First-principles data

Task: estimate the r2SCAN result for In2RuO5 [P-3c1] (remark: the magnetic order is undecided).
Answer: net spin moment 0.25 μB/atom

Q: What does r2SCAN give for hexagonal Zn<sub>5</sub>Ta<sub>3</sub>Ba [P-6m2]?
A: The enthalpy of formation is -0.13 eV per atom.

Task: estimate the r2SCAN+rVV10 result for monoclinic GeSeS [Cc].
Answer: V/N 25.2 Å³ per atom

Q: What does r2SCAN give for monoclinic SnCu<sub>4</sub>Te<sub>4</sub> [C2/m]?
A: The V/N is 24.6 Å³ per atom.

Task: estimate the r2SCAN+rVV10 result for orthorhombic PdSb<sub>2</sub> (palladium diantimonide) [Pnnm].
Answer: theoretical energy gap 0.00 eV
When PdSb2 (Pa-3) is measured, the band gap is 0 eV (a metal, no gap).

Task: estimate the HSE06 result for beta-tellurium trioxide.
Answer: theoretical E<sub>g</sub>^dir 2.95 eV

Q: What does r2SCAN+rVV10 give for MgSiO2(CO3) [P1]?
A: The density ρ is 2.75 g/cm^3, the energy above the convex hull of competing phases is 48 meV atom⁻¹ and the E<sub>coh</sub> per atom is 6.08 eV per atom.

Q: What does r2SCAN give for rhombohedral Ir<sub>4</sub>ZrBi<sub>3</sub>O<sub>14</sub> [R-3m]?
A: The net spin moment is 0.00 μB/atom.

Q: What does r2SCAN give for monoclinic W<sub>2</sub>HfO<sub>6</sub> [P2<sub>1</sub>/c]?
A: The density ρ is 10.27 g/cm^3 and the energy above the convex hull of competing phases is 22 meV atom⁻¹.

Q: What does r2SCAN give for orthorhombic GeMo<sub>2</sub>N<sub>4</sub> [Pmn2<sub>1</sub>]?
A: The enthalpy of formation is -0.37 eV per atom.

Q: What does r2SCAN give for wurtzite lithium iodide?
A: The density ρ is 3.37 g/cm^3, the energy above the convex hull of competing phases is -951 meV atom⁻¹ and the E<sub>coh</sub> per atom is 2.81 eV per atom.
In experiments on LiI (B1, Fm-3m), the density is 4.06 g/cm³. In experiments on LiI (Fm-3m), the cohesive energy is 544 kJ/mol (sum over several changes of state).

Q: What does r2SCAN give for FrRaHgSb [F-43m]?
A: The theoretical E<sub>g</sub>^dir is 1.31 eV.

Q: What does r2SCAN give for orthorhombic MgF<sub>2</sub> (magnesium fluoride) [Cmce]?
A: The net spin moment is 0.00 μB/atom.

Task: estimate the r2SCAN+rVV10 result for trigonal Rb<sub>3</sub>SeS<sub>2</sub> [P321].
Answer: shear modulus μ 8 GPa and elastic modulus 21 GPa

Q: What does r2SCAN give for orthorhombic Nb<sub>2</sub>ZrC<sub>2</sub> [Immm]?
A: The net spin moment is 0.00 μB/atom.

Q: What does r2SCAN give for orthorhombic Al<sub>2</sub>GaScO<sub>6</sub> [Pna2<sub>1</sub>]?
A: The enthalpy of formation is -3.06 eV per atom.

Task: estimate the r2SCAN result for tetragonal GaMnSi [P4/mmm].
Answer: V/N 13.9 Å³ per atom

Task: estimate the r2SCAN+rVV10 result for tetragonal Mn<sub>2</sub>MgTe<sub>3</sub> [I-4m2].
Answer: density ρ 4.51 g/cm^3, energy above the convex hull of competing phases 23 meV atom⁻¹ and E<sub>coh</sub> per atom 3.41 eV per atom

Task: estimate the r2SCAN, by a search for non-collinear orders result for cubic GaMn<sub>3</sub> [Pm-3m].
Answer: net moment μ<sub>net</sub> with unconstrained spin directions 5.22 μB per formula unit

Q: What does r2SCAN give for Ag2HfGeO5 [P21/c]?
A: The V/N is 13.2 Å³ per atom.

Task: estimate the r2SCAN result for tetragonal AlCuMn<sub>2</sub> [P4/mmm].
Answer: enthalpy of formation -0.14 eV per atom

Task: estimate the r2SCAN+rVV10 result for Li2InBi [Fm-3m].
Answer: enthalpy of formation -0.39 eV per atom

Task: estimate the PET-OMat, harmonic, on a structure that the potential relaxed and DFT didn't result for NdAlBi2 [P6/mmm].
Answer: wavenumber of the lowest-lying q = 0 optical phonon computed with an ML potential (negative for an unstable mode) -18 cm-1, maximum phonon frequency at Γ from a machine-learned interatomic potential (no NAC) 400 cm-1, lowest phonon frequency at cell-doubling wavevectors from a machine-learning potential (negative if imaginary) -42 cm-1, largest imaginary phonon frequency from a machine-learning potential (given as negative, 0 if none) -42 cm-1 and maximum phonon frequency (machine-learning potential) 402 cm-1

Task: estimate the r2SCAN result for triclinic AlGa<sub>2</sub>B<sub>3</sub> [P-1].
Answer: enthalpy of formation 0.06 eV per atom

Task: estimate the r2SCAN result for tetragonal BeLi<sub>2</sub>GeO<sub>4</sub> [I-4].
Answer: theoretical energy gap 5.39 eV

Task: estimate the r2SCAN result for tetragonal Sn<sub>7</sub>Fe<sub>5</sub> [I4mm].
Answer: largest atomic magnetic moment 2.64 μB, magnetization 0.00 T, abs(P(E<sub>F</sub>)) 0.00 % and min(E<sub>non</sub>-FM) − E<sub>FM</sub> -10 meV per magnetic atom

Task: estimate the r2SCAN result for the monoclinic Sn<sub>4</sub>Ni<sub>3</sub>(510) surface [C2/m] (treated as non-magnetic).
Answer: surface energy per unit area 1.05 J/m²

Q: What does r2SCAN+rVV10 give for IrAsSe4 [P2/m] (no spin)?
A: The V/N is 22.0 Å³ per atom.

Q: What does r2SCAN+rVV10 give for monoclinic ordered Cs<sub>1.75</sub>K<sub>0.25</sub>TlMnBr<sub>3</sub>Cl<sub>3</sub> [Cm]?
A: The V/N is 31.9 Å³ per atom.

Task: estimate the r2SCAN result for tetragonal NiFeAcGe<sub>2</sub> [I-4m2].
Answer: bulk modulus B<sub>0</sub> 89 GPa

Task: estimate the r2SCAN result for tetragonal ordered CuI<sub>0.5</sub>Br<sub>0.5</sub> [I-42d].
Answer: theoretical E<sub>g</sub>^dir 1.29 eV

Task: estimate the Boltzmann equation in the hybrid HSE06 result for full-Heusler TiFe<sub>2</sub>Si (temperature: 300, grain: 50).
Answer: average κ<sub>L</sub> at room temperature (HSE06, BTE) 98.75 W/mK, smallest principal value of the HSE06 BTE lattice thermal conductivity tensor at room temperature 98.75 W/mK, κ<sub>L</sub>,max/κ<sub>L</sub>,min at room temperature (HSE06, BTE) 1.00, HSE06-BTE average phonon linewidth normalized by frequency at room temperature 0.10 %, coherence fraction κ<sub>C</sub>/κ<sub>L</sub> at room temperature (HSE06, BTE) 0.00 % and κ<sub>l</sub>,avg (grain size 50 nm, 300 K, BTE/HSE06) 38.63 W/mK